amorphous form of InGaZnO4, In atom (bonded to 6 O; to 5 O without the defect; 2.14 Å from the defect) at an O vacancy (charge +2; the missing O was bonded to 3 In and 1 Ga; nearest metals In at 2.1 Å, Ga at 2.3 Å, In at 2.5 Å, In at 3.0 Å and Ga at 3.3 Å); HSE06 on r2SCAN geometries (remark: such values missed their lab check, which had only other elements; a learned potential made the glass; includes a lasting rearrangement of the glass); ¹¹⁵In quadrupolar coupling constant C_Q: -276 MHz